14H-silicon carbide, uniaxially strained by +1.6% along [1$\bar{1}$00]
functional: HSE06@PBE
calculated band gap: 2.63 eV
measured: unstrained SiC (6H, P63mc): band gap = 3.0 eV (indirect)

YInAl$_2$O$_6$ (R32, no. 155)
functional: DFT-r2SCAN
calculated band gap: 2.81 eV